DFT results

| Compound | Case | Theory | Remark | Electronic adsorption energy ΔE_ads, exothermic negative [eV] |
|---|---|---|---|---|
| CF on the (101) face of low-cristobalite SiO2 bearing 4.9 single silanol groups per nm² | undissociated, 0.61 molecules/nm² | rev-vdW-DF2//r²SCAN+rVV10 | the same calculation in r2SCAN+rVV10 missed its lab check; at best metastable, as a reacted form is lower in r2SCAN+rVV10 | -0.40 |